Simulation summary

| crystal | system | theory | remark | stable charge state q for any EF in the a-InGa3Zn2O8 gap [e] |
|---|---|---|---|---|
| O vacancy near the amorphous HfO2/amorphous InGa3Zn2O8 interface | 5.8 angstroms inside the HfO2 (amorphous) from interface 1 | HISS | one site in one model; shallow levels aren't counted; a lower structure may be missing | 2 |